the bimolecular gas-phase exchange Al(CH3)2Cl + SiH2I2 → Al(CH3)2I + SiH2ClI was studied in ωB97X-D3(BJ), where its ΔS of reaction at 1 bar and 298 K equals 6.1 J/(mol K) and its zero-point vibrational energy contribution to the heat of reaction equals 0.9 kJ/mol. Within ωB97M-V/SMD//B3LYP-D4, acidic Si–Ge hydrolysis (cluster: SiH(OH)2-GeH3, model for: SiGe, etchant: aq. H3O⁺) (microsolvated by 3 additional H2O, c(etchant) = 1 mol/L, direct path without an adduct) (remark: this method missed its lab check; the change with temperature is unreliable; probably too high, as the hydronium must stay beside the bond; ωB97M-V's barriers for Ge and SiGe are far above those from measured etch rates) is found to have a Gibbs energy of activation at 80 °C taken as the largest increase from the reactants or any preceding minimum of 132.6 kJ/mol, a log10(k_Eyring/s⁻¹) per bond at 80 °C with 1 mol/L etchant of -6.8, a Gibbs energy of activation at 160 °C taken as the largest increase from the reactants or any preceding minimum of 149.0 kJ/mol and a log10(k_Eyring/s⁻¹) per bond at 160 °C with 1 mol/L etchant of -5.0. Within binary-encounter-Bethe (BEB) theory on Hartree-Fock orbitals with an ωB97M-V threshold, gaseous Re(OH)4 (name: tetrahydroxorhenium) (remark: not checked against measurements; its ionization threshold is unsure) is found to have a Maxwellian electron-impact ionization rate coefficient at Te = 2 eV of 1.8e-16 m³/s. Within PBEsol on HSE06 geometries, the complex formed by a C-on-Si antisite and F on the C site (C(Si)–F(C)) in 4H-SiC (4H polytype, charge 0, spin 1/2, on the hexagonal site of Si and the quasi-cubic site of C, about Cs symmetry, nucleus: Si with 4 C at 1.87 to 2.00 Å, 3.22 Å from the atom with the most spin) is found to have a spin density integrated over the atom's Voronoi cell of 0.040 electrons. The complex formed by La on the Hf site and a H interstitial (La(Hf)–H(i)) in m-HfO2 (charge -2, C1 symmetry, local vibrational mode: the highest of 3) was studied in r2SCAN, where its harmonic frequency shift on replacing the defect's hydrogen with deuterium equals -382.4 cm-1 and its harmonic H/D frequency ratio with the defect's H replaced by D equals 1.390. Within optB88-vdW//rev-vdW-DF2, Rh(CH2CHCH2)(CO)2 adsorbed on Al/Rh-terminated RhAl(110) precovered with 2.0 CH3CH(CH2)CH3 per nm² (1.01 nm² cell) (remark: the same calculation in rev-vdW-DF2 missed its lab check on clean surfaces; the layer rearranges into a higher form than its reference, and a lower one may exist) is found to have a ΔE_ads (negative for stable adsorption) of -3.10 eV and an adsorption energy penalty vs. the clean surface (positive = weaker binding) of -0.20 eV. Si on Al's site next to Zr on Al's site in wurtzite AlN [P63mc] (charge +1, spin 1/2, about C1 symmetry, nucleus: N with 3 Al at 1.86 to 1.88 Å and 1 Zr at 2.20 Å, 2.2 Å from the atom with the most spin) was studied in r2SCAN on HSE06 geometries, where its e²Qq/h (¹⁴N) equals 0.45 MHz and its spin density integrated over the atom's Voronoi cell equals 0.048 electrons. Within r2SCAN on HSE06 geometries, Si on Ge's site next to Y on Ge's site in alpha-quartz GeO2 [P3121] (charge 0, spin 1/2, about C1 symmetry, nucleus: Y with 6 O at 2.04 to 3.06 Å, part of the defect, 2.48 Å from the atom with the most spin) (remark: a lower, rearranged state exists; the isotropic part lacks core polarization) is found to have an A_iso(⁸⁹Y) of 5.47 MHz and an Y-89 axial HFCC b (A∥ = a_iso + 2b) of 0.11 MHz. gaseous Zr(NEt2)2 (name: bis(diethylamido)zirconium) was studied in G0W0@ωB97X-D3(BJ)//ωB97X-D3(BJ) (remark: not checked against measurements; a ground state's spin is unsure; spin-contaminated), where its binding energy of the occupied level numbered 1 from the HOMO, degenerate sets counted once equals 5.4 eV, its binding energy of the occupied level numbered 2 from the HOMO, degenerate sets counted once equals 5.5 eV, its binding energy of the occupied level numbered 3 from the HOMO, degenerate sets counted once equals 8.1 eV, its binding energy of the occupied level numbered 4 from the HOMO, degenerate sets counted once equals 8.5 eV, its binding energy of the occupied level numbered 5 from the HOMO, degenerate sets counted once equals 10.4 eV and its binding energy of the occupied level numbered 6 from the HOMO, degenerate sets counted once equals 10.7 eV. Si-Si bond breaking in SiF2-Si by HF/H3O⁺ in water, edge site, ten-atom Si cage with H termination, (100)-face cluster model (explicit solvation by 3 extra waters, 1 molar etchant in preassociated form, associative channel) was studied in B3LYP-D4/C-PCM (remark: this method missed its lab check; B3LYP-D4 and ωB97M-V disagree, so the saddle may be misplaced), where its Gibbs free energy at 25 °C of the upper point relative to the lower point (points taken from the ωB97M-V barrier) equals 126.7 kJ/mol. Within r2SCAN, B1-phase AlN with Li occupying 2.08% and Hf occupying 4.17% of cation sites (stress-free, Al45Hf2LiN48 SQS supercell, one configuration) (remark: the same calculation in r2SCAN+rVV10 missed its lab check) is found to have an energy above the wurtzite phase of 303.8 meV per formula unit. A Ga atom (bonded to 4 O at 1.82 to 1.87 Å) (the lower in coupling of 2 such) in a-In–Ga–Zn–O with cation ratio In:Ga:Zn = 1:3:6 (sample 8, generated by quenching, no defect introduced) was studied in r2SCAN (remark: such values missed their lab check; a learned potential made the glass), where its ⁷¹Ga quadrupolar coupling constant C_Q equals 10.3 MHz and its electric field gradient asymmetry parameter equals 0.76. Within TASK on r2SCAN geometries, cerium-doped GeO2 in the rutile (P42/mnm) structure (Ce on 6.25% of Ge sites, 2.2×10²¹ Ce atoms per cm³) (periodic charge-neutral dopants, lattice of the undoped crystal from r2SCAN, site point group mmm, no spin-orbit coupling) (remark: not checked against measurements; another form is close in energy, and other methods may prefer it) is found to have a computed centroid of the second-lowest in-gap impurity band, measured from the valence band maximum of 3.68 eV, a computed second-lowest in-gap impurity band bottom above the VBM of 3.66 eV, a computed top of the second-lowest impurity band in the band gap, measured from the valence band maximum of 3.70 eV, a fractional occupancy of the second-lowest impurity band within the band gap of 0.0 %, a Ce weight of the second-lowest in-gap impurity band of 91 % and a Ce-neighbor weight of the next-to-lowest impurity band in the gap of 6 %. Within r2SCAN on HSE06 geometries, Y on the Sn site (Y(Sn)) in rutile SnO2 (charge 0, spin 1/2, about Cs symmetry, nucleus: Sn with 6 O at 1.99 to 2.14 Å, 2.14 Å from the atom with the most spin) (remark: the isotropic part lacks core polarization) is found to have an isotropic ¹¹⁹Sn hyperfine coupling constant A_iso of 132 MHz and an A_dip(¹¹⁹Sn) (A∥ = A_iso + 2A_dip) of 4.04 MHz. The etch step (*Si)(*SiF)SiF2 + F(g) → (*Si)SiF3 + *SiF• (F• breaking the Si-Si chain bond; once the site has reacted with 1 F2) on F-Si(110) surface with each top Si atom singly terminated (1.25 nm² slab model) was studied in rev-vdW-DF2//r2SCAN+rVV10 (remark: not checked against measurements), where its product energy relative to the separated reactants equals -3.97 eV. the gas-phase dissociative electron attachment e⁻ + Zr(OMe)4(SMe2) → Zr(OMe)3(SMe2)⁻ (as loosely held pieces) + OCH3 was studied in B2GP-PLYP-D3(BJ)//ωB97X-D3(BJ) (remark: not checked against measurements), where its thermodynamic energy threshold E_thr at 0 K equals 4.79 eV.